Computed values

* Y2ScAl (P4/mmm): DFT-r2SCAN intensity reflection coefficient at 450 nm 47 %, intensity reflection coefficient at 550 nm 55 %, intensity reflection coefficient at 633 nm 60 %, intensity reflection coefficient at 650 nm 62 %
* Mg2PdGa3 (No. 194): DFT-r2SCAN intensity reflection coefficient at 450 nm 68 %, intensity reflection coefficient at 550 nm 70 %, intensity reflection coefficient at 633 nm 72 %, intensity reflection coefficient at 650 nm 72 %
* Tm3Pt2Ga9 (No. 71): DFT-r2SCAN intensity reflection coefficient at 450 nm 56 %, intensity reflection coefficient at 550 nm 57 %, intensity reflection coefficient at 633 nm 57 %, intensity reflection coefficient at 650 nm 57 %
* LaNiGe2 (Cmcm): DFT-r2SCAN intensity reflection coefficient at 450 nm 42 %, intensity reflection coefficient at 550 nm 47 %, intensity reflection coefficient at 633 nm 47 %, intensity reflection coefficient at 650 nm 47 %
* Ir2FeGa (I4/mmm): DFT-r2SCAN intensity reflection coefficient at 450 nm 56 %, intensity reflection coefficient at 550 nm 54 %, intensity reflection coefficient at 633 nm 53 %, intensity reflection coefficient at 650 nm 52 %
* BaNi5Si3 (No. 63): DFT-r2SCAN intensity reflection coefficient at 450 nm 51 %, intensity reflection coefficient at 550 nm 54 %, intensity reflection coefficient at 633 nm 58 %, intensity reflection coefficient at 650 nm 58 %
* La3Tl5 (Cmcm): DFT-r2SCAN intensity reflection coefficient at 450 nm 51 %, intensity reflection coefficient at 550 nm 55 %, intensity reflection coefficient at 633 nm 57 %, intensity reflection coefficient at 650 nm 57 %
* La2MgPd4Ge3 (No. 115): DFT-r2SCAN intensity reflection coefficient at 450 nm 39 %, intensity reflection coefficient at 550 nm 49 %, intensity reflection coefficient at 633 nm 50 %, intensity reflection coefficient at 650 nm 50 %
* HfCuGe (No. 139): DFT-r2SCAN intensity reflection coefficient at 450 nm 47 %, intensity reflection coefficient at 550 nm 48 %, intensity reflection coefficient at 633 nm 49 %, intensity reflection coefficient at 650 nm 49 %
* copper aluminium diselenide (CuAlSe2) (No. 160): DFT-r2SCAN intensity reflection coefficient at 450 nm 27 %, intensity reflection coefficient at 550 nm 26 %, intensity reflection coefficient at 633 nm 27 %, intensity reflection coefficient at 650 nm 26 %
* Ba2BiIrO6 (Fm-3m): DFT-r2SCAN intensity reflection coefficient at 450 nm 32 %, intensity reflection coefficient at 550 nm 26 %, intensity reflection coefficient at 633 nm 22 %, intensity reflection coefficient at 650 nm 22 %
* PdSbS (No. 29): DFT-r2SCAN intensity reflection coefficient at 450 nm 44 %, intensity reflection coefficient at 550 nm 48 %, intensity reflection coefficient at 633 nm 49 %, intensity reflection coefficient at 650 nm 49 %